Computed values

orthorhombic HgBeS2 (space group #33)
functional: r2SCAN shifted to the HSE06 gap
refractive index along the a axis at 589 nm: 2.60
RI at 589 nm (along b): 2.76
refractive index along the c axis at 589 nm: 2.72

monoclinic NH4Co(HCO2)Cl2 (space group #15)
functional: r2SCAN+U+rVV10
size of the Co NMR quadrupolar coupling CQ: 92.8 MHz
highest Co NQR frequency: 19.5 MHz
electric field gradient Vzz at C: 4.33 ×10²¹ V/m²
ηQ(C): 0.66
electric field gradient Vzz at O: -11.3 ×10²¹ V/m²
ηQ(O): 0.71